- Ga4VO8 [C2/m]: r²SCAN+U elastic constant C11 217 GPa, elastic constant C12 142 GPa, elastic constant C13 118 GPa, elastic constant C22 383 GPa, elastic constant C23 105 GPa, elastic constant C33 325 GPa
- La5AsTe4 [I4/mmm]: r²SCAN+rVV10 elastic constant C11 101 GPa, elastic constant C12 66.1 GPa, elastic constant C13 22.8 GPa, elastic constant C33 135 GPa, elastic constant C44 15.4 GPa, elastic constant C66 73.2 GPa
- Ti2TaO6 [C2/m]: r²SCAN+U elastic constant C11 441 GPa, elastic constant C12 168 GPa, elastic constant C13 185 GPa, elastic constant C22 387 GPa, elastic constant C23 170 GPa, elastic constant C33 353 GPa
- Sc3Ru [Cmcm]: DFT (r2SCAN) elastic constant C44 24.9 GPa, elastic constant C55 50.4 GPa, elastic constant C66 40.7 GPa